Computed values

[HSE06+D3] C5N4 in R3c, +4.5% shear strain between [1-100] and [11-20]: theoretical E_gap = 7.56 eV
[GGA-PBEsol] PdRhAs in P-62m: cell volume per atom = 14.6 Å3/atom
[r²SCAN-L] Al5Cu3Pt2 in P4/mmm, +2.4% uniaxial strain along [110]: theoretical E_gap = 0.00 eV
[r²SCAN] GaIn2Zn2Ge in P-1, P-1 order with 33% unlike pairs: N(E) within ~0.4 eV of EF = 0.333 states/eV per atom, energy relative to the P1 ordering = 4.330 meV/atom
[DFT-LDA] Cd2Pd2Ba3 in Immm: N(E) within ~0.2 eV of EF = 0.550 states/eV per atom
[GGA-PBEsol] SnY4PTe2 in P2/m: cell volume per atom = 26.9 Å3/atom
[r²SCAN+rVV10] Co6Hf7 in R-3m: cell volume per atom = 15.5 Å3/atom
[HSE12s] FeB in P-6m2: theoretical E_gap = 0.00 eV; vs measured: FeB (Pnma): band gap 0 eV (a metal, no gap)
[RPA@r²SCAN] MgAlAsSe in R3m (remark: doubtful: it includes the strain energy of another functional's geometry): ΔHf = -1.04 eV atom⁻¹
[HSE] FeLi2Br5 in Cm: maximum spin magnetic moment on a single atom = 3.972 μB
[r²SCAN] GaNbO4 in C2/m, +0.75% uniaxial strain along [100] (remark: doubtful): hole eff. mass (directional harmonic avg.) = 2.362 m0
[r²SCAN+D3(BJ)] C2H9N4O4Sb in Cc: electron effective mass m* = 1.91 m0
[DFT-LDA] MnWTi in I4mm, -1% biaxial strain in the (110) plane: N(E) within ~0.2 eV of EF = 0.460 states/eV per atom, average vF = 5.254 10⁵ m/s
[r²SCAN] Pt5CuAl4 in P4/mmm: cell volume per atom = 14.2 Å3/atom
[r²SCAN+rVV10] AgW2Te4 in P3m1: ΔHf = 0.12 eV atom⁻¹
[HSE] YGe3 in Cmcm: N(E) within ~0.2 eV of EF = 0.297 states/eV per atom
[GGA-PBEsol] Al2V3C2N3 in R3m: cell volume per atom = 8.6 Å3/atom
[HSE] SiO2 in P6322, -2.4% uniaxial strain along [0001]: average strain perpendicular to the loading direction = 0.834 %
[r²SCAN] PdSrBr6 in R-3m: cell volume per atom = 34.2 Å3/atom
[PBEsol+SOC] CdMgLi2N2 in R3m, on the lattice of Li2MgZnN2: theoretical E_gap = 0.96 eV
[r²SCAN] In3BSb4 in Amm2: ΔHf = 0.09 eV atom⁻¹
[r²SCAN] Pb2NiCoZr2 in P-4m2: polycrystalline transverse sound velocity = 2.477 km s⁻¹, ΘD (elastic) = 302.5 K
[r²SCAN] Ga2In4P5As in P3m1: ΔHf = -0.37 eV atom⁻¹
[r²SCAN] Ba3NaMg4 in P4/mmm, on the lattice of Ba3SrMg4: mean NN distance = 3.645 angstrom, average Na-site bond length (8 nearest neighbors) = 3.500 angstrom
[r²SCAN+D3(BJ)] HfSbO4 in C2/m: ΔHf = -2.34 eV atom⁻¹
[r²SCAN0] LuNaTe2 in R-3m: theoretical E_gap = 2.86 eV
[r²SCAN] NiCo3AlTa in R3m: net magnetic moment μ = 0.62 μ_B/atom
[rev-vdW-DF2] AlCl3 in R-3, on the lattice of CoCl3: bulk modulus = 42 GPa
[DFT-LDA] Ca4SnGeS6 in C2/m: theoretical E_gap = 1.37 eV
[rVV10] AsCl5 in P21/c, on the lattice of SbCl5: theoretical E_gap = 0.78 eV
[GGA-PBEsol] ZrMgS2 in P63/mmc, on the lattice of MgZrSe2: second-order elastic constant C33 = 136.8 GPa, second-order elastic constant C44 = 36.86 GPa, polycrystalline Poisson's ratio ν (Hill average) = 0.194, aggregate compressional wave velocity VP = 5.467 km s⁻¹, polycrystalline transverse sound velocity = 3.368 km s⁻¹, ΘD (elastic) = 409.0 K
[GGA-PBEsol] α-TeVO4 in P21/c, +1% biaxial strain in the (100) plane: maximum spin magnetic moment on a single atom = 0.988 μB, E_strained − E_unstrained = 1.261 meV/atom, mean biaxial stress (tension positive) = 1.871 GPa